DFT results

We ran r2SCAN+D4 on SbCH2Cl3 (P2_1/m, #11) and found that its volume is 20.4 Å³ per atom. We ran DFT-r2SCAN on Rb2PdVBr6 (P4/mmm) and found that its density is 4.58 g/cm³, its energy above competing phases is 84 meV/atom, its cohesive energy is 3.11 eV/atom and its states at Fermi level is 0.31 per eV per atom.